Calculated properties

bare Mo(110), reaction C2H5S* → C2H5* + S* at a full inhibitor layer of diethyl sulfide (bound by Et2S → C2H5S* + C2H5*; 2.6 per nm²), 1.54 nm² cell; transition-state theory on optB88-vdW//r²SCAN+rVV10 (remark: r2SCAN+rVV10 missed its lab check on layers' densities and losses; other bonds change too; the loss may only thin the layer; the product can fall back, so it assumes a further step that takes 1 s; the products may lie far above their lowest places; the reference surface relaxed to a lower form; with estimated vibrations); log10(net TOF / s⁻¹) at 150 °C, without competing reactions 7.5; log10(net TOF / s⁻¹) at 250 °C, without competing reactions 6.1; log10(net TOF / s⁻¹) at 350 °C, without competing reactions 5.1; log10(net TOF / s⁻¹) at 450 °C, without competing reactions 4.4
clean (111) surface of copper, reaction HfCp2Me2 → Hf(C5H5)2Me* + Me* (HfCp2Me2 = bis(cyclopentadienyl)dimethylhafnium) at a full inhibitor layer of 3-hexyne (bound by hexyne → C6H9* + ½ H2; 2.7 per nm²), 1.48 nm² cell, gas at 10 Pa; transition-state theory on rev-vdW-DF2//r²SCAN+rVV10 (remark: not checked against measurements; a product has no bond to the surface, and might desorb; from a constrained structure, not a true saddle; the inhibitors move aside, over an unknown barrier; the product can fall back, so it assumes a further step that takes 1 s; with estimated vibrations); log10(net TOF / s⁻¹) at 150 °C, without competing reactions -27.6; log10(net TOF / s⁻¹) at 250 °C, without competing reactions -25.0; log10(net TOF / s⁻¹) at 350 °C, without competing reactions -23.3
amorphous WO3 with 4.1 OH/nm² (model of the native oxide on W), reaction O-[C5H13O2Si]* + HfCl4 → O-HfCl3* + [C5H13O2Si]Cl at a full inhibitor layer of trimethoxy(propyl)silane (bound by Si(nPr)(OMe)3 + H* → SiC5H13O2* + CH4O; 2.0 per nm²), 1.46 nm² cell, gas at 10 Pa; transition-state theory on HSE06-D3(BJ)//r²SCAN+rVV10 (remark: not checked against measurements; from a constrained structure, not a true saddle; one patch of a glass that a learned potential made; the separated products may be too high; with estimated vibrations); log10(net TOF / s⁻¹) at 150 °C, without competing reactions -19.3; log10(net TOF / s⁻¹) at 250 °C, without competing reactions -15.8; log10(net TOF / s⁻¹) at 350 °C, without competing reactions -13.3
Cu2O(100) surface bearing 5.6 bridging OH groups per nm², representing the native oxide of copper, reaction [C5H7O2]* + HfCl4 → Cl* + [C5H7O2]HfCl3* at a full inhibitor layer of acetylacetone (enol) (bound by Hacac + OH* → C5H7O2* + H2O; 2.8 per nm²), less one molecule per cell,, 1.43 nm² cell, gas at 10 Pa; transition-state theory on optB88-vdW//r²SCAN+rVV10 (remark: not checked against measurements; from a constrained structure, not a true saddle; in the adsorbed product the ligand only bridges to the surface; no saddle was found; the product can fall back, so it assumes a further step that takes 1 s; with estimated vibrations); log10(net TOF / s⁻¹) at 150 °C, without competing reactions -6.1; log10(net TOF / s⁻¹) at 250 °C, without competing reactions -4.9; log10(net TOF / s⁻¹) at 350 °C, without competing reactions -4.2
disordered RuO2 layer on Ru(0001), with 3.8 OH per nm² (a model of ruthenium's native oxide), reaction [C4H12NSi]* + Ru(EtCp)2 → EtCp* + [C4H12NSi]Ru(EtCp)* (Ru(EtCp)2 = bis(ethylcyclopentadienyl)ruthenium) at a full inhibitor layer of bis(dimethylamino)dimethylsilane (bound by SiMe2(NMe2)2 + H* → SiC4H12N* + C2H7N; 1.9 per nm²), less one molecule per cell,, 1.57 nm² cell, gas at 10 Pa; transition-state theory on optB88-vdW//r²SCAN+rVV10 (remark: not checked against measurements; a structure isn't fully relaxed; from a constrained structure, not a true saddle; its electronic state is in doubt; one patch of a glass that a learned potential made; the final products' energy is unknown; with estimated vibrations); log10(net TOF / s⁻¹) at 150 °C, without competing reactions -46.6; log10(net TOF / s⁻¹) at 250 °C, without competing reactions -37.8; log10(net TOF / s⁻¹) at 350 °C, without competing reactions -31.9
clean (0001) surface of ruthenium, reaction Co(CO)3(NO) → Co(CO)2(NO)* + CO* at a full inhibitor layer of (dimethylamino)trimethylsilane (bound by SiMe3(NMe2) → SiC5H14N* + ½ H2; 1.9 per nm²), 1.57 nm² cell, gas at 10 Pa; transition-state theory on r²SCAN+rVV10 (remark: not checked against measurements; from a constrained structure, not a true saddle; the inhibitors move aside, over an unknown barrier; the top may be a constrained point on the way into the layer; with estimated vibrations); log10(net TOF / s⁻¹) at 150 °C, without competing reactions -3.4; log10(net TOF / s⁻¹) at 250 °C, without competing reactions -3.2; log10(net TOF / s⁻¹) at 350 °C, without competing reactions -3.0
clean (110) surface of tungsten, reaction Hf(MeCp)2Me2 → C14H19Hf* + H* (by C-H scission; Hf(MeCp)2Me2 = dimethylbis(methylcyclopentadienyl)hafnium) at a full inhibitor layer of aniline (bound by aniline → C6H6N* + ½ H2; 2.7 per nm²), 1.48 nm² cell, gas at 10 Pa; transition-state theory on rev-vdW-DF2//r²SCAN+rVV10 (remark: not checked against measurements; assumes that the H is carried off; with estimated vibrations); log10(net TOF / s⁻¹) at 150 °C, without competing reactions -7.6; log10(net TOF / s⁻¹) at 250 °C, without competing reactions -6.8; log10(net TOF / s⁻¹) at 350 °C, without competing reactions -6.2
wurtzite CoO(0001) with 5.7 bridging OH per nm² (a model of cobalt's native oxide), carrying the product of O-H* + RuCpEt(CO)2 → O-RuEt(CO)2* + CpH, reaction RuEt(CO)2* + H2 → RuH(CO)2* + C2H6, 1.40 nm² cell, gas at 10 Pa; transition-state theory on r²SCAN+rVV10 (remark: not checked against measurements; a higher saddle may lie on the way); log10(net TOF / s⁻¹) at 150 °C, without competing reactions -6.3; log10(net TOF / s⁻¹) at 250 °C, without competing reactions -4.6; log10(net TOF / s⁻¹) at 350 °C, without competing reactions -3.5; log10(net TOF / s⁻¹) at 450 °C, without competing reactions -2.7
pristine (100) surface of TiN, reaction [C2H3O2]* + Ru(cymene)(chd) → [C2H3O2]Ru(cymene)* + chd (Ru(cymene)(chd) = (1,3-cyclohexadiene)(p-cymene)ruthenium) at a full inhibitor layer of acetic acid (bound by AcOH → C2H3O2* + ½ H2; 5.6 per nm²), 1.78 nm² cell, gas at 10 Pa; transition-state theory on r²SCAN+rVV10 (remark: not checked against measurements; from a constrained structure, not a true saddle; its electronic state is in doubt; the final products' energy is unknown; with estimated vibrations); log10(net TOF / s⁻¹) at 150 °C, without competing reactions -55.8; log10(net TOF / s⁻¹) at 250 °C, without competing reactions -45.6; log10(net TOF / s⁻¹) at 350 °C, without competing reactions -38.7
methylated amorphous SiO2 (a model of SiOCH), with 2.8 Si-CH3 and 1.4 OH per nm², carrying the product of O-H* + CoCp2 → O-Co(C5H5)* + CpH, reaction Co(C5H5)* + H2 → CoH(C5H5)* + H* (with that H on an atom that held the fragment), 1.45 nm² cell, gas at 10 Pa; transition-state theory on HSE06-D3(BJ)//r²SCAN+rVV10 (remark: not checked against measurements; a spin crossing wasn't calculated; one patch of a glass that a learned potential made; the precursor's own reaction is doubtful; the product can fall back, so it assumes a further step that takes 1 s; the slab may have a lower form; with estimated vibrations); log10(net TOF / s⁻¹) at 150 °C, without competing reactions -20.1; log10(net TOF / s⁻¹) at 250 °C, without competing reactions -18.5; log10(net TOF / s⁻¹) at 350 °C, without competing reactions -17.5; log10(net TOF / s⁻¹) at 450 °C, without competing reactions -16.7
β-Si3N4(0001) surface with OH and NH densities of 6.0 and 6.0 nm⁻², respectively, reaction Ru(C6H6)(chd) → Ru(C6H6)* + chd (Ru(C6H6)(chd) = (benzene)(1,3-cyclohexadiene)ruthenium), 1.50 nm² cell, gas at 10 Pa; transition-state theory on optB88-vdW//r²SCAN+rVV10 (remark: r2SCAN+rVV10 missed its lab check on sticking probabilities; a higher saddle may lie on the way; a lower path may exist; a structure isn't fully relaxed; the saddle covers only part of the step; the saddle may be that of another motion; the slab has a lower form; with estimated vibrations); log10(net TOF / s⁻¹) at 150 °C, without competing reactions -34.1; log10(net TOF / s⁻¹) at 250 °C, without competing reactions -27.9; log10(net TOF / s⁻¹) at 350 °C, without competing reactions -23.7; log10(net TOF / s⁻¹) at 450 °C, without competing reactions -20.6
bare Co(0001), reaction RuCp2 → Ru(C5H5)* + C5H5* (RuCp2 = bis(cyclopentadienyl)ruthenium), 0.84 nm² cell, gas at 10 Pa; transition-state theory on rev-vdW-DF2//r²SCAN+rVV10 (remark: this method missed its lab check on sticking probabilities; a higher saddle may lie on the way; crowded by its periodic images; the adsorbed molecule has a nearly broken bond; the product can fall back, so it assumes a further step that takes 1 s); log10(net TOF / s⁻¹) at 150 °C, without competing reactions 2.9; log10(net TOF / s⁻¹) at 250 °C, without competing reactions 4.0; log10(net TOF / s⁻¹) at 350 °C, without competing reactions 3.6; log10(net TOF / s⁻¹) at 450 °C, without competing reactions 1.8
amorphous HfO2 with 6.7 OH per nm², reaction [C4H9S]* + ZnEt2 → Et* + [C4H9S]ZnEt (ZnEt2 = diethylzinc) at a full inhibitor layer of butanethiol (bound by BuSH + OH* → C4H9S* + H2O; 3.3 per nm²), 1.19 nm² cell, gas at 10 Pa; transition-state theory on optB88-vdW//r²SCAN+rVV10 (remark: not checked against measurements; from a constrained structure, not a true saddle; in the adsorbed product the ligand only bridges to the surface; one patch of a glass that a learned potential made; the constraint may raise the top; with estimated vibrations); log10(net TOF / s⁻¹) at 150 °C, without competing reactions -7.2; log10(net TOF / s⁻¹) at 250 °C, without competing reactions -4.9; log10(net TOF / s⁻¹) at 350 °C, without competing reactions -3.4
amorphous TiO2 with 4.1 OH per nm², carrying the product of O-H* + Mo(MeCp)(CO)2(NO) → O-Mo(CO)2(NO)* + MeCpH, reaction Mo(CO)2(NO)* + H2 → Mo(CO)(NO)(H2)* + CO, 1.46 nm² cell, gas at 10 Pa; transition-state theory on optB88-vdW//r²SCAN+rVV10 (remark: not checked against measurements; one patch of a glass that a learned potential made; with estimated vibrations); log10(net TOF / s⁻¹) at 150 °C, without competing reactions -18.9; log10(net TOF / s⁻¹) at 250 °C, without competing reactions -14.8; log10(net TOF / s⁻¹) at 350 °C, without competing reactions -12.0; log10(net TOF / s⁻¹) at 450 °C, without competing reactions -10.0
a-MoO3 with 4.1 OH/nm² (Mo native oxide model), reaction C2H5O* + H2 → EtOH + H* at a full inhibitor layer of ethanol (bound by EtOH + OH* → C2H5O* + H2O; 3.4 per nm²), 1.46 nm² cell, gas at 10 Pa; transition-state theory on HSE06-D3(BJ)//r²SCAN+rVV10 (remark: r2SCAN+rVV10 missed its lab check on layers' densities and losses; one patch of a glass that a learned potential made; the loss may only thin the layer); log10(net TOF / s⁻¹) at 150 °C, without competing reactions -16.7; log10(net TOF / s⁻¹) at 250 °C, without competing reactions -13.1; log10(net TOF / s⁻¹) at 350 °C, without competing reactions -10.6; log10(net TOF / s⁻¹) at 450 °C, without competing reactions -8.9
bare NiAl(110), reaction [C6H6N]* + MoO2Cl2 → Cl* + [C6H6N]MoO2Cl at a full inhibitor layer of aniline (bound by aniline → C6H6N* + ½ H2; 4.3 per nm²), 0.92 nm² cell, gas at 10 Pa; transition-state theory on r²SCAN+rVV10 (remark: not checked against measurements; from a constrained structure, not a true saddle; the top may be a constrained point on the way into the layer; with estimated vibrations); log10(net TOF / s⁻¹) at 250 °C, without competing reactions -10.6; log10(net TOF / s⁻¹) at 400 °C, without competing reactions -8.5; log10(net TOF / s⁻¹) at 550 °C, without competing reactions -7.1
amorphous Al2O3 with 7.2 OH per nm², carrying the product of O-H* + MoCp2H2 → O-MoH2(C5H5)* + CpH, reaction MoH2(C5H5)* + H2 → MoH3* + CpH, 1.11 nm² cell, gas at 10 Pa; transition-state theory on ωB97M-V//r²SCAN+rVV10 (remark: not checked against measurements; a lower path may exist; a spin crossing wasn't calculated; one patch of a glass that a learned potential made; the product can fall back, so it assumes a further step that takes 1 s; the slab has a lower form); log10(net TOF / s⁻¹) at 150 °C, without competing reactions -20.6; log10(net TOF / s⁻¹) at 250 °C, without competing reactions -18.7; log10(net TOF / s⁻¹) at 350 °C, without competing reactions -16.8; log10(net TOF / s⁻¹) at 450 °C, without competing reactions -13.5
amorphous Ta2O5 surface bearing 4.7 OH groups per nm², reaction O-H* + Ru(PhEt)(Et-chd) → O-Ru(Et-chd)(PhEt·H)* (Ru(PhEt)(Et-chd) = (1-ethyl-1,4-cyclohexadiene)(ethylbenzene)ruthenium), 1.27 nm² cell, gas at 10 Pa; transition-state theory on rev-vdW-DF2//r²SCAN+rVV10 (remark: this method missed its lab check on sticking probabilities; a lower path may exist; one patch of a glass that a learned potential made; the path runs on past a lower product; the product can fall back, so it assumes a further step that takes 1 s; the slab has a lower form; with estimated vibrations); log10(net TOF / s⁻¹) at 150 °C, without competing reactions -10.6; log10(net TOF / s⁻¹) at 250 °C, without competing reactions -11.7; log10(net TOF / s⁻¹) at 350 °C, without competing reactions -12.5; log10(net TOF / s⁻¹) at 450 °C, without competing reactions -13.0
bare Si-Co-Si-terminated CoSi2(111) surface, reaction MoCl5 → MoCl4* + Cl* at a full inhibitor layer of (dimethylamino)trimethylsilane (bound by SiMe3(NMe2) → SiC5H14N* + H*; 2.7 per nm²), 1.10 nm² cell, gas at 10 Pa; transition-state theory on optB88-vdW//r²SCAN+rVV10 (remark: not checked against measurements; from a constrained structure, not a true saddle; includes a rearrangement of the surface; other bonds change too; the adsorbed precursor is ionized, so this holds only at about one per cell; the inhibitors move aside, over an unknown barrier; the product can fall back, so it assumes a further step that takes 1 s; the top may be a constrained point on the way into the layer; with estimated vibrations); log10(net TOF / s⁻¹) at 250 °C, without competing reactions 3.2; log10(net TOF / s⁻¹) at 400 °C, without competing reactions -0.3; log10(net TOF / s⁻¹) at 550 °C, without competing reactions -2.8
hydroxylated monoclinic ZrO2(-111) with 4.5 bridging OH nm⁻², reaction Ru(tmm)(CO)3 → Ru(tmm)(CO)2* + CO (Ru(tmm)(CO)3 = tricarbonyl(trimethylenemethane)ruthenium) at a full inhibitor layer of ethanol (bound by EtOH + OH* → C2H5O* + H2O; 4.5 per nm²), 1.33 nm² cell, gas at 10 Pa; transition-state theory on optB88-vdW//r²SCAN+rVV10 (remark: not checked against measurements; a higher saddle may lie on the way; from a constrained structure, not a true saddle; other bonds change too; the constraint may raise the top; with estimated vibrations); log10(net TOF / s⁻¹) at 150 °C, without competing reactions -34.3; log10(net TOF / s⁻¹) at 250 °C, without competing reactions -27.9; log10(net TOF / s⁻¹) at 350 °C, without competing reactions -23.5
Si0.5Ge0.5(100)-(2×1) slab with one Cl adsorbed on each atom of the surface dimers, reaction SiH3Cl → SiH3* + Cl* (opening one of the surface's Si-Ge bonds), 1.22 nm² cell, gas at 10 Pa; transition-state theory on HSE06-D3(BJ)//r²SCAN+rVV10 (remark: r2SCAN+rVV10 missed its lab check on sticking probabilities; a lower path may exist; one random arrangement of the alloy; the product can fall back, so it assumes a further step that takes 1 s; with estimated vibrations); log10(net TOF / s⁻¹) at 150 °C, without competing reactions -25.9; log10(net TOF / s⁻¹) at 250 °C, without competing reactions -23.1; log10(net TOF / s⁻¹) at 350 °C, without competing reactions -21.5; log10(net TOF / s⁻¹) at 450 °C, without competing reactions -20.3
Si(100)-(2×1), with one Cl on each dimer atom, reaction RuO4 → RuO3* + O* (opening one of the surface's Si-Si bonds, with one of its O inserted into a bond of the surface), 1.18 nm² cell, gas at 10 Pa; transition-state theory on r²SCAN+rVV10 (remark: this method missed its lab check on sticking probabilities; a higher saddle may lie on the way; a lower, reacted state exists; a structure isn't fully relaxed; other bonds change too; the product isn't quite the equation's); log10(net TOF / s⁻¹) at 150 °C, without competing reactions 4.3; log10(net TOF / s⁻¹) at 250 °C, without competing reactions 4.3; log10(net TOF / s⁻¹) at 350 °C, without competing reactions 4.2; log10(net TOF / s⁻¹) at 450 °C, without competing reactions 4.2